When Rb4HI3 (Pm-3m, no. 221) is calculated with LDA (remark: doubtful: the cell and its end members may not have kept one structure), the mixing enthalpy with respect to Fm-3m RbI and Fm-3m RbH is 69.83 meV per atom.